DFT results

Crystal, Space group, Case, Functional, Remark, Result
amorphous SiO2 with 4.1 F per nm², -, "Cl atom (in CH3AlCl; bonded to Al) of reacted AlMe2Cl (split into CH3AlCl (on O) and CH3 (on Si)), coverage 0.69 per nm²", r2SCAN ΔSCF on r2SCAN+rVV10 geometries, "its lab check passed, but had no case like this; one small patch, and a learned potential made the glass; the surface is metastable, as it has a lower form; other products may be lower", "core-level Cl 2p3/2 binding energy (from the vacuum level of the adsorbate-free surface, calibrated to one measured line) 204.87 eV"
K, Cmcm, "r2SCAN structure, axes a < b < c", PBEsol + Boltzmann transport with a constant mean free path, not checked against measurements; in the main functional it relaxed into a higher symmetry, "transverse orbital magnetoresistance Δρ/ρ (averaged over three axes, with field times mean free path at 100 T nm) 0.60 %; transverse orbital magnetoresistance Δρ/ρ (averaged over three axes, with field times mean free path at 1000 T nm) 8.3 %; longitudinal orbital magnetoresistance Δρ/ρ (averaged over three axes, with field times mean free path at 100 T nm) 0.005 %; longitudinal orbital magnetoresistance Δρ/ρ (averaged over three axes, with field times mean free path at 1000 T nm) 0.014 %"